First-principles data

With rev-vdW-DF2, we obtain for Hf(HN(CH3)2)(N(CH3)2)2(NH) adsorbed on Hf/N-terminated HfN(100) (remark: the program warned about an electronic state) a minimum bond length from adsorbed-species hafnium to surface nitrogen of 2.17 Å, a shortest adsorbate-surface Hf-Hf bond length of 3.13 Å, a minimum bond length from adsorbed-species nitrogen to surface hafnium of 2.11 Å, a max. Hf-N bond length (adsorbate) of 2.41 Å and a max. C-N bond length (adsorbate) of 1.48 Å.